First-principles data

Task: estimate the HISS result for a Ga vacancy near the interface of Al2O3 on GaN(0001) (6.1 Å into GaN from interface 1, Ga-polarity (0001) face of GaN touching Al2O3, 4 bonds to N) (remark: one site in one model; a metastable level in HSE06; the defect moves or rebonds away from this site; not converged with the cell's size; the same calculation in HSE06 missed its lab check).
Answer: transition level above valence band of GaN (+3/0) 1.28 eV

Q: What does r2SCAN give for near-interface V_N, Si3N4 on the polar faces of GaN (interface 2, GaN (000-1) (N face)/amorphous Si3N4, d = 1.4 Å into the Si3N4, site bonded to 3 Si atoms) (remark: one site in one model; not converged with the cell's size; the same calculation in HSE06 missed its lab check)?
A: The transition level above valence band of GaN (+1/-1) is 2.13 eV.